Computed values

| Formula | Symmetry | Method | Result |
|---|---|---|---|
| Ag(O2)F | Cmcm | r2SCAN+rVV10 | computed VBM–CBM gap 0.99 eV |
| Fe₅Al | #12 | r2SCAN | volume per atom 11.9 Å^3/atom |